formula & symmetry & system & functional & remark & result & lab value \\
\hline
Ge$_2$HfSi$_6$Ti$_3$ & P2 & - & PET-OMAD-S (machine-learned potential) & - & mean atomic volume 14.8 Å³/atom & - \\
sinoite (N$_2$OSi$_2$) & - & uniaxial strain ∥ [001]: +2% & r²SCAN & - & energy relative to the unstrained structure 4.598 meV atom⁻¹; uniaxial stress σ (positive in tension) 6.582 GPa & - \\
Ag4Cu3Al & Pmm2 & +2% biaxial strain in the (100) plane & r²SCAN & - & a-axis lattice constant 2.793 Å; unit-cell edge length b 9.029 Å; unit-cell parameter c 4.814 Å; ρ$_{calc}$ 8.879 g/cm3; average nearest-neighbor distance 2.665 Å; minimum first-shell coordination distance d$_{min}$ of Ag 2.690 Å & - \\
GeSb$_2$SeTe$_3$ & - & sheet, -0.5% uniaxial strain along the shortest lattice vector & GGA-PBE & doubtful: the k-points may have missed a band edge, or a crossing of bands & computed energy gap 0.27 eV & - \\
ordered Ta$_{0.5}$Nb$_{0.5}$Co$_3$ & P4/mmm & (100) biaxial strain, ε = -1.2% & DFT-LDA & - & mean atomic volume 11.1 Å³/atom & - \\
Cr$_2$OSe & P$\bar{4}$m2 & ferromagnetic (110) planes stacked antiferromagnetically & GGA-PBE & - & computed energy gap 0.00 eV & - \\
Si & P63/mmc & - & LAK & - & computed energy gap 0.00 eV & Si (adamantine, Fd-3m): band gap 1.12 eV (300 K) \\
In2Sb2SeTe5 & Pm & on the lattice of As2Sb2SeTe5 & PBE+D3(BJ) & doubtful & density of electronic states g(E) within roughly 0.2 eV on either side of the Fermi level 0.195 states/eV per atom & - \\
GeSi3C4 & Cm & - & GFN1-xTB (tight binding) & - & electron effective mass 0.49 m_e & - \\
Ge$_5$SSe$_2$Te$_2$ & Imm2 & - & PET-MAD-S 1.6 (machine-learned potential) & without LO-TO splitting & highest-frequency Γ mode without LO–TO splitting 235 cm^-1 & - \\
Fe7O8 & R-3m & -3% uniaxial strain along [0001] & GGA-PBEsol & - & mean atomic volume 9.8 Å³/atom & - \\
BaBi$_4$CaMn$_2$ & P4mm & (100) biaxial strain, ε = -2% & GGA-PBEsol & not the ground state & total magnetic moment per atom 0.95 μB per atom & - \\
S$_5$TaV & I4mm & - & GGA-PBE & - & mean atomic volume 32.0 Å³/atom & - \\
alpha-Bi$_2$O$_3$ & - & - & GGA-PBEsol & - & hole effective mass (harmonic mean over directions) 1.258 m_e & - \\
B$_4$Co$_2$FeNi & Amm2 & uniaxial strain ∥ [001]: +1.2% & GGA-PBEsol & - & longest Fe–neighbour distance in the first coordination sphere 2.099 Å; mean strain normal to the load axis -0.378 % & - \\
Ga$_4$Mn$_3$Ni$_9$ & P4/mmm & (001) biaxial strain, ε = -1.6% & GGA-PBE & - & relative change in the (001) interplanar spacing 2.275 % & - \\
C$_2$SbV & - & sheet & GGA-PBE & - & a-axis lattice constant 3.298 Å; average nearest-neighbor distance 2.010 Å; thickness t measured between outermost atomic centres 3.418 Å; minimum first-shell coordination distance d$_{min}$ of V 1.939 Å; longest V–neighbour distance in the first coordination sphere 1.977 Å & - \\
CuS$_2$Ta & P6$_3$mc & +3% (0001) biaxial strain, out-of-plane dimension fixed & GGA-PBE & - & energy relative to the unstrained structure 21.58 meV atom⁻¹; mean in-plane normal stress in the tension-positive convention 6.737 GPa & - \\
CoFeNiPt & Pmmm & uniaxial strain ∥ [001]: -0.8% & GGA-PBEsol & doubtful & mean strain normal to the load axis 0.257 % & - \\
CNNbTa & P4/mmm & (001) biaxial strain, ε = -2.4% & DFT-LDA & - & computed energy gap 0.00 eV & - \\
Fe$_2$Mn$_2$N & Cmmm & - & PET-OMat-S (machine-learned potential) & - & arithmetic mean of the Voigt and Reuss shear moduli 73.99 GPa; E$_{VRH}$ 195.0 GPa; ν (Hill average) 0.318; speed of sound (longitudinal, polycrystalline) 6.052 km s⁻¹; v$_t$ (polycrystal) 3.127 km s⁻¹; Debye characteristic temperature from elastic data 478.4 K & - \\
PtS$_4$Zr & P2/m & (100) biaxial strain, ε = -2% & DFT-LDA & - & mean atomic volume 18.3 Å³/atom & - \\
CuIn$_2$LiSe$_4$ & I$\bar{4}$ & (001) biaxial strain, ε = -3.6% & PET-OMAD-S (machine-learned potential) & - & energy relative to the unstrained structure 9.894 meV atom⁻¹; mean in-plane normal stress in the tension-positive convention -1.846 GPa & - \\
Ge$_2$NaZn$_2$ & I4/mmm & - & r²SCAN & - & lowest zone-centre optic mode frequency (negative when imaginary) 55.12 cm^-1 & - \\
AsBi$_3$Se$_6$ & - & sheet & r²SCAN & doubtful & electron affinity 5.16 eV & - \\
Ni4SnAs10 & R3m & - & GGA-PBE & - & a-axis lattice constant 7.510 Å; unit-cell parameter c 18.88 Å & - \\
Bi$_2$MnSe$_4$ & C2/m & - & LDA+U & - & total magnetic moment per atom 0.71 μB per atom & - \\
Al$_2$Co$_6$Fe$_3$In & Immm & - & MACE-MPA-0 (machine-learned potential) & - & lowest zone-centre optic mode frequency (negative when imaginary) 99.14 cm^-1 & - \\
BiSbTe3 & - & sheet, +3% biaxial strain in its plane & revPBE & - & computed energy gap 0.59 eV & - \\
Rh$_2$Th & P6$_3$/mmc & under an applied pressure of 4.5 GPa & GGA-PBEsol & - & density of electronic states g(E) within roughly 0.2 eV on either side of the Fermi level 0.253 states/eV per atom & - \\
BiO$_3$Ru & R3c & (0001) biaxial strain, ε = +1.5% & GGA-PBE & - & relative change in the (0001) interplanar spacing -1.834 % & - \\
ordered Ga$_{0.5}$Al$_{0.5}$Bi & P$\bar{4}$m2 & strained +1.5% in shear between [100] and [001] & GGA-PBE & without LO-TO splitting & highest-frequency Γ mode without LO–TO splitting 273 cm^-1 & - \\